When orthorhombic Ti₅CN₄ (Immm) is calculated with DFT (r2SCAN), the states at the Fermi level is 0.37 per eV per atom.
When tetragonal Zn₂Zr₅Sb (I4/mcm) is calculated with DFT (r2SCAN), the calculated band gap is 0.00 eV.
We ran DFT (r2SCAN) on tetragonal Sn₂Pd₉Nb (P4/mmm) and found that its electrons per atom (filled shells, Sn 5p) is 2.5 and its band centre from the Fermi level (filled shells, Sn 5p) is -4.51 eV.
When Ca2CdSnCl8 (P2/m) is calculated with r2SCAN+rVV10, the mean Bader basin volume (Ca) is 13.2 Å³, the mean Bader basin volume (Cd) is 16.0 Å³, the mean Bader basin volume (Sn) is 22.3 Å³ and the mean Bader basin volume (Cl) is 32.5 Å³.